At the r2SCAN+rVV10 on r2SCAN geometries level, the recoil ejection of HfF from the surface of initially bare amorphous HfO2, then modified (O replaced by 2 F: 7.5 per nm²) (kick along the outward normal to the group HfF as a whole, which has 6 Hf-F bonds to the surface and whose Hf lies 1.82 Å below the highest atom, 1.19 nm² cell at 0 K) (remark: not checked against measurements; a learned potential made the glass) shows an E_removal (neutral HfF to infinite separation, unrelaxed) of 23.01 eV. According to r2SCAN+rVV10 on r2SCAN geometries, the recoil ejection of TiO from the surface of initially bare TiN(100), then modified (N replaced by O: 11.2 per nm²) (kick along the outward normal to the group TiO as a whole with ligands that it shared with its neighbours, which has 4 Ti-O and 3 O-Ti bonds to the surface and whose Ti lies 0.88 Å below the highest atom, 0.71 nm² cell at 0 K) (remark: not checked against measurements) has an E_removal (neutral TiO to infinite separation, unrelaxed) of 9.32 eV. According to PBEsol on r2SCAN geometries, the recoil ejection of Si(SiH)F2 from the surface of Si(111) surface capped with one H per outermost atom and then modified by adding HF at an areal density of 1.7 nm⁻² (COM kick to Si(SiH)F2 along the outward normal, 3 Si-Si bonds to slab, group's Si at depth 2.98 Å from topmost atom, A_cell = 1.15 nm², T = 0 K) (remark: the same calculation in r2SCAN missed its lab check on differences between elements' cohesive energies) has an E_removal (neutral Si(SiH)F2 to infinite separation, unrelaxed) of 6.96 eV. According to RPBE on r2SCAN geometries, the recoil ejection of Mo from the surface of initially bare Mo(110), then modified (added N: 1.2 per nm²) (kick along the outward normal to the Mo atom, which has 10 Mo-Mo and 1 Mo-N bonds to the surface and lies 1.10 Å below the highest atom, 0.84 nm² cell at 0 K) (remark: the same calculation in r2SCAN missed its lab check on differences between elements' cohesive energies) has an unrelaxed binding energy of Mo (cost of removal as a neutral atom, all atoms fixed) of 6.86 eV.